Calculations on Ba2PrRuO6 (space group C2/m) (at 300 K) with r²SCAN yield a cubic-to-harmonic force ratio in percent at classical thermal displacements of 15, a Γ_4ph as a percentage of Γ_total for heat-carrying phonons of 18 and an off-diagonal contribution to lattice thermal conductivity in percent of 20. Calculations on CaPdTeO6 (space group P-31c) with r²SCAN yield a root-mean-square displacement of oxygen along the c axis at 298 K of 0.089 Å and a square root of the mean-square displacement (MSD) of O along an axis normal to c at 298 K of 0.079 Å. Calculations on Ca2MnVO6 (space group P2_1/m, #11) with r2SCAN+U and HSE06 (remark: has imaginary modes) yield a high-frequency dielectric constant ε_∞ of 5.93, a RI of 2.44, a n_max − n_min of 0.120, a R (below E_g) of 0.175, an optical polarizability of 16.2 Å³ per formula unit and a frequency of the highest polar LO mode of 804 cm-1. With r2SCAN + SOC, we obtain for 2-manganese tetraphosphide (remark: The undoped crystal's own electrons and holes change the coefficient by 10 μV/K or more up to 10¹⁸ per cm³ at 600 K and up to 10²⁰ at 900 K, and the second set's often at heavier doping and lower temperature too. Those values, of which some even have their sign reversed, hang on the gap, and on giving electrons and holes the same relaxation time. r2SCAN usually makes a gap too narrow. HSE06 gives these bands a gap of 1.52 eV) a Seebeck coeff. (intrinsic, 3rd most conductive direction, 300 K) of 394 μV K⁻¹, a Seebeck coeff. (intrinsic, 3rd most conductive direction, 600 K) of 381 μV K⁻¹ and a Seebeck coeff. (intrinsic, 3rd most conductive direction, 900 K) of 344 μV K⁻¹. With r2SCAN+rVV10, we obtain for MnAl2Te4 (space group I-4, #82) a specific heat at constant volume at 298 K of 0.264 J/(g K). With PBEsol + SOC, we obtain for ThNi2B2C (space group I4/mmm, #139) a superconducting energy gap of 0.62 meV, a superconducting gap spread of 110 %, a London penetration depth λ_L of 49 nm, a coherence length ξ of 93 nm, a phonon-enhanced Sommerfeld coefficient of 13 mJ/(K² mol of formula units) and a spin-summed density of states at the Fermi energy of 0.55 per eV per atom. Calculations on Pb2SnO4 (space group P42/mbc) with r²SCAN yield a vib. free energy (50 K) of 52 meV per atom, a vib. free energy (100 K) of 48 meV per atom, a vib. free energy (200 K) of 33 meV per atom, a vib. free energy (298 K) of 9 meV per atom, a vib. free energy (600 K) of -104 meV per atom and a vib. free energy (1000 K) of -310 meV per atom. Calculations on IrAsS (space group Pca2_1, #29) (T = 600 K) with r²SCAN yield a lattice thermal conductivity κ_L of 16 W/m·K, a lattice thermal conductivity κ_l in the absence of isotopic disorder of 16 W/m·K, a phonon thermal conductivity κ_ph in grains of size 100 nm of 8.8 W/m·K, a lattice thermal diffusivity of 6.6 mm²/s, a C_V/V of 2.45 MJ/(m³ K) and an anharmonic phonon line width in % of frequency (heat-capacity-weighted average) of 0.50. With r²SCAN, we obtain for MgTi2O2(PO4)2 (space group P2_1/c, #14) a wavenumber of the most intense Raman band of 698 cm-1, an integrated intensity of the strongest Raman line as a percentage of the total of 47, an absolute Raman scattering efficiency of the strongest line of 970 ×10⁻⁹ per cm per sr, a Raman efficiency (total) of 2100 ×10⁻⁹ per cm per sr and an orientationally averaged clamped-ion permittivity of 3.59. With r²SCAN, we obtain for YScO2(O2) (space group Cm) a percentage change in lattice constant a for a volume change of 1% of 0.29, a relative change in lattice constant b (%) for a volume expansion of 1% of 0.32 and a percent c-axis strain at 1% volumetric strain of 0.38. Calculations on holes in NiGeS3 (space group C2/m, #12) with r2SCAN + SOC (remark: The undoped crystal's own electrons and holes change the coefficient by 10 μV/K or more up to 10¹⁹ per cm³ at 900 K, and the second set's often at heavier doping and lower temperature too. Those values, of which some even have their sign reversed, hang on the gap, and on giving electrons and holes the same relaxation time. r2SCAN usually makes a gap too narrow) yield a S at carrier concentration 1e+18 cm⁻³ and T = 600 K of 752 μV K⁻¹, a S at carrier concentration 1e+19 cm⁻³ and T = 600 K of 558 μV K⁻¹, a S at carrier concentration 1e+20 cm⁻³ and T = 600 K of 361 μV K⁻¹ and a S at carrier concentration 1e+21 cm⁻³ and T = 600 K of 173 μV K⁻¹. Calculations on CuAuIn2S4 (space group Fmm2, #42) with r²SCAN yield a vib. free energy (50 K) of 32 meV per atom, a vib. free energy (100 K) of 27 meV per atom, a vib. free energy (200 K) of 5 meV per atom, a vib. free energy (298 K) of -28 meV per atom, a vib. free energy (600 K) of -169 meV per atom and a vib. free energy (1000 K) of -416 meV per atom. Calculations on CuAlP2S6 (space group R3, #146) with r2SCAN+rVV10 and r2SCAN (remark: signs depend on the cell's orientation) yield a piezoelectric coefficient d11 of 1.5 pC/N, a piezoelectric coefficient d14 of -1.2 pC/N, a piezoelectric coefficient d15 of 7.0 pC/N, a piezoelectric coefficient d22 of -0.8 pC/N, a piezoelectric coefficient d31 of -0.4 pC/N and a piezoelectric coefficient d33 of 2.9 pC/N. Calculations on scheelite-type LiBiF4 with r²SCAN yield a fixed-lattice el-ph contribution to dE_g/dT at 300 K of -1.50 meV/K, an explicit (electron-phonon) part of the zero-point shift of E_g of -872 meV and an electron-phonon renormalization of the band gap at 300 K (fixed lattice) of -1110 meV. Calculations on CdGaSbTe (space group R3m, #160) with r²SCAN yield an orientationally averaged static dielectric constant ε(0) of 14.5, an average polar phonon energy of 23 meV and a mean phonon frequency of 15 meV. With r²SCAN, we obtain for ordered Ba0.5Sr0.5Hf0.5Zr0.5O3 (space group P2_1, #4) a static dielectric constant of 43.9. With r²SCAN, we obtain for MnZrSe3 (space group C2/m) a specific heat at constant volume at 298 K of 0.313 J/(g K). With r²SCAN, we obtain for ordered ZnTe0.5S0.5 (space group P-4m2, #115) (T = 300 K) a phonon frequency below which 50% of the heat is carried for a grain size of 100 nm of 52 cm-1 and a phonon frequency below which 90% of the heat is carried for a grain size of 100 nm of 100 cm-1. Calculations on Sr2AgCuS2F2 (space group P-4m2) with HSE06 yield a high-frequency dielectric constant ε_∞ of 4.50, a RI of 2.12, a n_max − n_min of 0.242, a R (below E_g) of 0.129 and an optical polarizability of 18.4 Å³ per formula unit. With r2SCAN+rVV10, we obtain for BiSiTe3 (space group P-31m, #162) an upper limit of the phonon spectrum of 496 cm-1, a phonon band center of 136 cm-1, a Debye temperature θ_D from the average phonon frequency of 261 K, a width of the widest forbidden frequency range between phonon bands of 139 cm-1, a zero-point energy (ZPE) of 25.3 meV per atom and a specific heat at constant volume at 298 K of 0.190 J/(g K). Calculations on Sr3AsP (space group P21/c) with HSE06 yield a high-frequency dielectric constant ε_∞ of 7.16, a RI of 2.68, a n_max − n_min of 0.024, a R (below E_g) of 0.208 and an optical polarizability of 25.2 Å³ per formula unit. Calculations on holes in BiAs3S6 (space group P2_1/m, #11) with r2SCAN + SOC (remark: The undoped crystal's own electrons and holes change the coefficient by 10 μV/K or more up to 10¹⁹ per cm³ at 900 K, and the second set's often at heavier doping and lower temperature too. Those values hang on the gap, and on giving electrons and holes the same relaxation time. r2SCAN usually makes a gap too narrow. HSE06 gives these bands a gap of 1.26 eV) yield a S at carrier concentration 1e+18 cm⁻³ and T = 900 K of 88 μV K⁻¹, a S at carrier concentration 1e+19 cm⁻³ and T = 900 K of 479 μV K⁻¹, a S at carrier concentration 1e+20 cm⁻³ and T = 900 K of 306 μV K⁻¹ and a S at carrier concentration 1e+21 cm⁻³ and T = 900 K of 128 μV K⁻¹. With r²SCAN, we obtain for BaVN2 (space group Cmce) (at 600 K) a median group velocity of heat-carrying phonons along the direction of lowest thermal conductivity of 1.9 km/s and a median relaxation time of heat-carrying phonons along the lowest-κ direction of 4.7 ps. Calculations on ordered Sn0.5Ge0.5S (space group Pmc2_1, #26) (T = 600 K) with r2SCAN+rVV10 yield a lattice thermal conductivity κ_L of 1.3 W/m·K, a lattice thermal conductivity κ_l in the absence of isotopic disorder of 1.3 W/m·K, a phonon thermal conductivity κ_ph in grains of size 100 nm of 1.1 W/m·K, a lattice thermal diffusivity of 0.71 mm²/s, a C_V/V of 1.80 MJ/(m³ K) and an anharmonic phonon line width in % of frequency (heat-capacity-weighted average) of 5.0.